First-principles data

compound, theory, remark, Ag-for-W substitution energy vs. solid silver and tungsten [eV], ΔE_seg (this site minus the equivalent site at 5.1 Å depth) [eV]
(112) slab of tetragonal WSi2 with one Ag atom substituted at the W site 3.1 Å below its Si-terminated surface, RPBE on rescaled rev-vdW-DF2 geometries, the same calculation in rev-vdW-DF2 missed its lab check on pure metals, 2.71, -0.53